DFT results

Lu₂CoRu₅B₄ (Cmmm) by DFT-PBE (remark: doubtful: it includes the strain energy of another functional's geometry) → mixing enthalpy with respect to P6/mmm LuCo₃B₂ and P6/mmm LuRu₃B₂ 12.21 meV/atom